Calculated properties

With r²SCAN, we obtain for tin at the Σ5 (310)[001] symmetric tilt grain boundary in fcc gold (solute at the Au site with the most free volume, 1 atom per 0.54 nm²) (remark: this method missed its lab check) an E_seg relative to a substitutional site in bulk Au (negative if bound) of -0.58 eV.